First-principles data

Mg2AgAu in P4/mmm; vdW-DF-C09 (remark: doubtful: the cell and its end members may not have kept one structure); ΔE_mix vs. Pm-3m MgAg and Pm-3m MgAu: -3.216 meV atom⁻¹